First-principles data

Zn4S2SeTe [#38] by r2SCAN+rVV10 => calculated minimum direct energy gap 1.287 eV
CTiV [P-3m1], 4 + 4 superlattice by hybrid DFT (HSE06) (remark: doubtful: it includes the strain energy of another functional's geometry) => formation energy -0.66 eV atom⁻¹
Cs2AcLaSe2S2 [#10] by DFT (r2SCAN) => mean atomic volume 36.0 Å^3/atom
KSeO2F [#11], under uniaxial strain of +1.6% in the [100] direction, other dimensions fixed by MACE-MPA-0 (machine-learned potential) (remark: without LO-TO splitting) => highest-frequency Γ mode without LO–TO splitting 841 cm^-1